DFT results

WC run on half-Heusler LuPtBi finished: mean density of states in a window of roughly ±0.2 eV centred on E_F = 0.075 states/eV per atom
LDA (VWN) run on hafnium sulfide Hf3S (space group #167) finished: mean density of states in a window of roughly ±0.2 eV centred on E_F = 0.672 states/eV per atom
r2SCAN meta-GGA run on tantalum molybdenum vanadium carbide Ta2MoVC4 (space group #25) finished: mean density of states in a window of roughly ±0.2 eV centred on E_F = 0.722 states/eV per atom
DFT-LDA run on Hg2Cu3S5 (space group R3m) finished: mean density of states in a window of roughly ±0.2 eV centred on E_F = 0.606 states/eV per atom
PBEsol+SOC run on hafnium tin selenide HfSnSe4 (space group #12) finished: mean density of states in a window of roughly ±0.2 eV centred on E_F = 0.239 states/eV per atom
HISS run on Ta-Pt compound TaPt8 (space group #139) finished: mean density of states in a window of roughly ±0.2 eV centred on E_F = 0.612 states/eV per atom
r2SCAN meta-GGA run on tantalum hafnium silicide TaHfSi (space group #69) finished: mean density of states in a window of roughly ±0.2 eV centred on E_F = 0.520 states/eV per atom, ħω_p (directional average) = 4.027 eV, mean ρ_0 × λ over crystal directions = 14.89 10⁻¹⁶ Ω m²
HSE06 hybrid DFT run on La2Pt4ZnAg3 (space group C222), +1% biaxial strain in the (100) plane finished: mean density of states in a window of roughly ±0.2 eV centred on E_F = 0.274 states/eV per atom, elastic strain energy = 2.245 meV atom⁻¹, half-trace of the in-plane stress tensor (compression negative) = 1.674 GPa